Calculated properties

At the r²SCAN level, Zr3RhAl3 [Cmcm] shows a C_abs/V of a small sphere in water (400–700 nm) of 17 μm²/μm³ and a C_abs/V of a small sphere in water (700–1350 nm) of 5.4 μm²/μm³.
At the r²SCAN+rVV10 level, Ba3SrZn2 [P4mm] shows a Fermi-level DOS projected onto Ba 5d orbitals (per eV per Ba atom) of 0.97, a Fermi-level DOS projected onto Sr 4d orbitals (per eV per Sr atom) of 0.82 and a Fermi-level DOS projected onto Zn 3d orbitals (per eV per Zn atom) of 0.008.
At the r²SCAN level, V6PtAu [Pm-3] shows a ΔHf of -0.30 eV per atom.
According to r²SCAN+rVV10, InTe [C2/m] has a m*_DOS,h of 0.59 m0, a Nv at 300 K of 1.1e+19 cm^-3 and a splitting of the top two valence bands of 0.73 eV.
According to r²SCAN, gamma-Nb4N3 [I4/mmm] has a hyperbolic bandwidth of 0.00 eV and an interband ε2 averaged over 800–2500 nm of 32.
According to r²SCAN, Li4CdO3 [R-3m] has an E_above_hull of 1 meV atom⁻¹, an energy of cohesion of 3.79 eV per atom and a theoretical density of 4.20 g/cc.
According to r²SCAN shifted to the HSE06 gap, Fr2KYF6 [Fm-3m] has a direct absorption onset at α = 10 μm⁻¹ of 9.27 eV, a direct absorption coefficient at 589 nm of 0.00 per μm and an ideal solar cell efficiency for a 0.5 μm thick absorber with direct absorption only of 0.0 %.
According to r²SCAN, ScNi6P4 [P-6m2] has a second-order elastic constant C11 of 284 GPa, a second-order elastic constant C12 of 146 GPa, a second-order elastic constant C13 of 136 GPa, a second-order elastic constant C33 of 298 GPa and a second-order elastic constant C44 of 66.4 GPa.
According to r²SCAN, Hf3CuZn2 [P4/mmm] has a second-order elastic constant C11 of 158 GPa, a second-order elastic constant C12 of 108 GPa, a second-order elastic constant C13 of 112 GPa, a second-order elastic constant C33 of 162 GPa, a second-order elastic constant C44 of 73.5 GPa and a second-order elastic constant C66 of 69.2 GPa.
According to r²SCAN+U, AgFeZr2F11 [C2/m] has a theoretical density of 4.10 g/cc.
According to r²SCAN + SOC, Ra2SrSc2O6 [I4/mmm] has a valence-band spin splitting Δv of 0.00 meV, a linear-in-k valence-band spin-splitting parameter of 0.00 eV Å, a conduction-electron spin splitting of 0.00 meV and a SOC-induced spin-splitting parameter α (conduction band) of 0.00 eV Å.
At the r²SCAN+U level, BaGaWO5 [C2/c] shows an E_above_hull of 92 meV atom⁻¹ and a theoretical density of 6.80 g/cc.
According to r²SCAN, PdAu [Pmma] has an atomic volume of 16.2 A^3/atom.
According to r²SCAN, Ce2Ru2Pb [Cmmm] has an electric field gradient Vzz at Ru of -16.1 ×10²¹ V/m², an asymmetry parameter of the electric field gradient at Ru of 0.32, an absolute value of eQV_zz/h at the ruthenium nucleus of 179 MHz, a highest ν_NQR(Ru) of 52.5 MHz, an electric field gradient Vzz at Pb of -48.9 ×10²¹ V/m² and an asymmetry parameter of the electric field gradient at Pb of 0.07.
At the r²SCAN level, MgRuGa5 [P4/mmm] shows an absolute value of eQV_zz/h at the ruthenium nucleus of 58.1 MHz and a highest ν_NQR(Ru) of 17.4 MHz.
At the r²SCAN+U+rVV10 shifted to the HSE06 gap level, Rb2CaMnBr6 [R-3] shows a direct absorption onset at α = 1 μm⁻¹ of 5.28 eV, a computed blueshift of the absorption onset from the bandgap of 0.06 eV, a direct absorption onset at α = 10 μm⁻¹ of 5.74 eV, a direct absorption coefficient at 589 nm of 0.00 per μm and an ideal solar cell efficiency for a 0.5 μm thick absorber with direct absorption only of 0.0 %.
According to r²SCAN+rVV10, Hg4SeS3 [Pmn2_1] has a second-order elastic constant C11 of 76.9 GPa, a second-order elastic constant C12 of 48.3 GPa, a second-order elastic constant C13 of 45.4 GPa, a second-order elastic constant C22 of 70.6 GPa, a second-order elastic constant C23 of 43.2 GPa and a second-order elastic constant C33 of 88.7 GPa.
According to r²SCAN+rVV10, Rb2TlNpS4 [P2/m] has a magnitude of the spin contribution to the neptunium magnetic moment in the presence of SOC of 2.41 μB and a magnitude of the spin contribution to the sulfur magnetic moment in the presence of SOC of 0.11 μB.
At the r²SCAN level, La2MgRh3Sb4 [P-4m2] shows a lightness (L*) of 71, a colour parameter a* of -1, a CIE b* of -2 and a chroma (C*ab) of 2.
According to r²SCAN+rVV10, Na8Bi2Te [Immm] has a mean Na Bader volume of 11.5 Å^3, a mean Bi Bader volume of 75.6 Å^3 and a mean Te Bader volume of 70.4 Å^3.
According to r²SCAN, Ca7Rh20B14 [Fmmm] has a computed E_gap of 0.00 eV.
At the r²SCAN level, Ag2CdPuO6 [R-3] shows a site-projected magnetic moment of Ag of 0.16 μB, a site-projected magnetic moment of Pu of 1.09 μB and a site-projected magnetic moment of O of 0.06 μB.
At the r²SCAN level, K2OsO2Cl4 [I4/mmm] shows a mh (∥ ab) of 1.6 m0.
According to r²SCAN, NbCoGa [P6_3/mmc] has a lightness (L*) of 81, a colour parameter a* of -1, a CIE b* of 5 and a chroma (C*ab) of 5.